DFT results

DFT-r2SCAN gives a (110) slab of ScPt2Si in Cmcm a surface energy γ of 1.8 J/m^2.